| Compound | Space group | Functional | Result |
|---|---|---|---|
| K$_2$PtRuO$_6$ | No. 74 | DFT-r2SCAN | formation enthalpy -1.15 eV/atom |
| TlLuS$_2$ | No. 166 | an optimally tuned hybrid (PBE-based, with a spin-orbit correction) | calculated band gap indirectness (E$_{dir}$ − E$_g$) from the optimally tuned hybrid 1.54 eV |